r2SCAN on HSE06 geometries run on 4H-silicon carbide, Mg_Si center, 4H polytype, charge 0, spin 1, on the quasi-cubic site of Si, about Cs symmetry, nucleus: C with 4 Si at 1.88 to 1.90 Å, 5.47 Å from the atom with the most spin, mean of 2 alike (remark: in a test radical the isotropic part was over 25% off the all-electron value) finished: isotropic ¹³C hyperfine coupling a = 7.56 MHz, axial ¹³C hyperfine coupling b (A∥ = a + 2b) = 4.67 MHz